First-principles data

Compound  Case  Method  Remark  Mean energy over all O sites, relative to the most stable form found (charge +2, each only locally relaxed) [eV]  Standard deviation of the energy over all O sites (charge +2, each only locally relaxed) [eV]
low-density a-InGaZnO<sub>4</sub> containing one V_O, ρ = 5.53 g cm⁻³  168-atom sample no. 5  DFT-r2SCAN  a learned potential made the glass; not checked against measurements  1.51  0.77